Computed values

HSE gives the (001) surface of CsTl2NbTe4 (space group I-42m) (4.5 Å film) a calculated band gap of 2.63 eV. PBEsol+D3(BJ) gives a sheet of Ga2TeS (space group C2/m) (2 layers) an electron affinity of 4.24 eV.